Simulation summary

When B on Al's site next to Zr on Al's site in wurtzite AlN [P63mc] (charge 0, spin 1/2, about C1 symmetry, nucleus: Al with 4 N at 1.87 to 1.91 Å, 3.03 Å from the atom with the most spin) is calculated with DD-PBE0 on HSE06 geometries (remark: the isotropic part lacks core polarization), the isotropic component of the aluminum-27 hyperfine interaction is 38.6 MHz and the b(²⁷Al) = (A∥ − A_iso)/2 is 0.41 MHz.